HSE06 on r2SCAN+rVV10 geometries gives a free-standing (001) film of 6 cation layers cut from polar orthorhombic (Pca21) HfO2 (polar axis c, with 3 H2O taken up on each face per 26 Å² cell, faces named by its polarization as cut) (remark: not checked against measurements; the film left that phase as it relaxed, and what it became depends on the search) an excess energy per surface area (mean of both faces, relative to the crystal and free H2O at 0 K) of -0.267 J/m² and an energy relative to the bulk monoclinic (P21/c) phase and free H2O at 0 K of -0.3 meV per cation.

LDA on r2SCAN+rVV10 geometries predicts that a polar o-phase (Pca21) Hf0.5Zr0.5O2 (111) film with 5 layers of metal ions and vacuum on both sides (polar axis c, Hf and Zr in alternate planes, with 3 NH3 taken up on each face per 45 Å² cell) (remark: not checked against measurements; includes the effect of the field from its faces' net charge) has an excess energy per surface area (mean of both faces, relative to the crystal and free NH3 at 0 K) of 0.147 J/m², an energy relative to the bulk monoclinic (P21/c) phase and free NH3 at 0 K of 85.0 meV per cation and an energy change from the bare film (per NH3 taken up, negative if favorable) of -1.363 eV.

HSE06 on r2SCAN+rVV10 geometries predicts that a free-standing (100) slab of tetragonal (P42/nmc) ZrO2 with 8 cation layers (indexed on a 3.6 × 3.6 × 5.2 Å cell, bare) (remark: not checked against measurements; the film left that phase as it relaxed, and what it became depends on the search) has an excess energy per surface area (mean of both faces, relative to the crystal) of 1.164 J/m², an energy relative to the bulk monoclinic (P21/c) phase of 435.0 meV per cation and a magnitude of the difference between its faces' vacuum levels of 0.00 eV.